DFT results

According to DFT (LDA), lead replacing indium (site 2 of 3) in ordered InP0.5As0.5 (I212121, #24) (1 in 16) has a calculated HOMO-LUMO gap of 0.000 eV. According to DFT-HSE06, SnCdAg2STe3 (Cm, #8) has a calculated HOMO-LUMO gap of 0.643 eV. According to GAM, a neutral indium vacancy (site 2 of 2) in ordered In0.75Ga0.25N (P-4m2, #115) (32-atom cell) has a calculated HOMO-LUMO gap of 0.000 eV. According to DFT-HSE06, molybdenum replacing scandium (13-fold site) in ZnSc3N (Imma, #74) (16.7% Mo) has a calculated HOMO-LUMO gap of 0.000 eV. According to DFT-r2SCAN, B substituting for Si (next to 4 Si) in GeSi2 (Pmna) (1 in 16) (remark: doubtful) has a calculated HOMO-LUMO gap of 0.000 eV. At the DFT-HSE06 level, a neutral arsenic vacancy in ordered Ga0.5Al0.5As0.25Sb0.75 (C2, #5) (32-atom cell) shows a calculated HOMO-LUMO gap of 0.000 eV. At the SCAN+rVV10 level, a neutral arsenic antisite on the gallium site (site 2 of 7) in Ga7As5Sb2 (Cm, #8) (42-atom cell) shows a calculated HOMO-LUMO gap of 0.000 eV. According to r2SCAN+rVV10, tungsten replacing cadmium in CdAs2 (I4122, #98) (1 in 8) has a calculated HOMO-LUMO gap of 0.000 eV. According to DFT-HSE06, Se substituting for Sb (site 1 of 3) in In8P5Sb3 (P1) (1 in 6) has a calculated HOMO-LUMO gap of 0.000 eV. According to DSH, phosphorus replacing sulfur (3-fold site) in NaH2S2O4 (C2, #5) (1 in 8) has a calculated HOMO-LUMO gap of 3.893 eV, a net μ_spin per cell of 1 Bohr magnetons and a highest spin magnetic moment among all atomic sites of 0.307 Bohr magnetons. At the HSE12 level, a neutral oxygen vacancy (site 4 of 10) in Cr3K2O10 (P21/c, #14) (60-atom cell) shows a calculated HOMO-LUMO gap of 2.307 eV, a net μ_spin per cell of 2 Bohr magnetons and a highest spin magnetic moment among all atomic sites of 0.891 Bohr magnetons. At the DFT-HSE06 level, Ga substituting for Sn in HfSn2PtS8 (C2/m) (1 in 4) shows a calculated HOMO-LUMO gap of 0.000 eV. According to r2SCAN+D3(BJ), a neutral Si vacancy (next to 3 Ge and 1 Sn) in Sn4Ge9Si3 (P1) (32-atom cell) has a calculated HOMO-LUMO gap of 0.000 eV. At the HISS level, a neutral fluorine vacancy in IrNa2F6 (P-31m, #162) (27-atom cell) shows a calculated HOMO-LUMO gap of 1.875 eV, a net μ_spin per cell of 2 Bohr magnetons and a highest spin magnetic moment among all atomic sites of 0.666 Bohr magnetons. According to DFT-HSE06, titanium replacing niobium (site 1 of 6) in ordered NbAs0.25P0.75 (Pmm2, #25) (1 in 16) has a calculated HOMO-LUMO gap of 0.000 eV. At the DFT-HSE06 level, Pd substituting for Nb in NbTe4 (C2/c) (1 in 6) shows a calculated HOMO-LUMO gap of 0.000 eV. At the LC-ωPBE level, a neutral P vacancy in Al3PAs2 (C2) (48-atom cell) shows a calculated HOMO-LUMO gap of 4.931 eV, a net μ_spin per cell of 1 Bohr magnetons and a highest spin magnetic moment among all atomic sites of 0.073 Bohr magnetons. According to BEEF-vdW, gallium replacing tin (next to 2 S and 4 Se) in Sn3Pb5SSe7 (Pm, #6) (1 in 6) has a calculated HOMO-LUMO gap of 0.000 eV. According to SG4, tellurium replacing sulfur in Hg2CdSSe2 (Cm, #8) (1 in 6) has a calculated HOMO-LUMO gap of 0.000 eV. At the DFT-HSE06 level, Bi substituting for Se (next to 1 Pt and 2 Sn) in Sn2PtSe6 (C2/m) (1 in 18) shows a calculated HOMO-LUMO gap of 0.000 eV. At the r2SCAN+rVV10 level, zirconium replacing tungsten in 2H-WTe2 (P63/mmc, #194) (1 in 8) shows a calculated HOMO-LUMO gap of 0.015 eV. According to r2SCAN+D3(BJ)-ATM, germanium replacing nitrogen (site 6 of 8) in ZnN6 (C2, #5) (1 in 48) has a calculated HOMO-LUMO gap of 1.195 eV. At the DD-r2SCANH level, selenium replacing gallium in GaP (1 in 16) shows a calculated HOMO-LUMO gap of 0.823 eV, a net μ_spin per cell of 1 Bohr magnetons and a highest spin magnetic moment among all atomic sites of 0.336 Bohr magnetons. According to DFT (LDA), phosphorus replacing tellurium (next to 3 Hg and 1 Mg) in Hg2MgSTe2 (Cm, #8) (1 in 12) has a calculated HOMO-LUMO gap of 0.000 eV. According to DFT-HSE06, chlorine replacing sulfur in SrS2 (C2/c, #15) (1 in 16) has a calculated HOMO-LUMO gap of 0.000 eV. According to DFT-PBEsol, a neutral strontium vacancy (8-fold site) in Sr2As (I4/mmm, #139) (30-atom cell) has a calculated HOMO-LUMO gap of 0.000 eV. At the vdW-DF-C09 level, platinum replacing iridium (site 2 of 2) in IrMg3O6 (R-3, #148) (1 in 4) (remark: not the ground state) shows a calculated HOMO-LUMO gap of 0.000 eV. According to DFT-PBEsol, germanium replacing phosphorus in MnZn2PN4 (Fmm2, #42) (1 in 4) has a calculated HOMO-LUMO gap of 0.000 eV. According to DFT (LDA), Ag substituting for Ni in ScNi2B (P3212) (1 in 18) has a calculated HOMO-LUMO gap of 0.000 eV. At the DFT-HSE06 level, a neutral tantalum vacancy in TaGaO4 (Pnc2, #30) (24-atom cell) shows a calculated HOMO-LUMO gap of 0.000 eV, a net μ_spin per cell of 5 Bohr magnetons and a highest spin magnetic moment among all atomic sites of 0.820 Bohr magnetons. At the DFT-HSE06 level, Cd4Hg4S5Te3 (Pm) shows a calculated HOMO-LUMO gap of 0.140 eV and a calculated maximum gap around the Fermi energy of 0.402 eV. At the DFT-r2SCAN level, P substituting for C in Ta3Al2C (P4132) (1 in 4) shows a calculated HOMO-LUMO gap of 0.000 eV.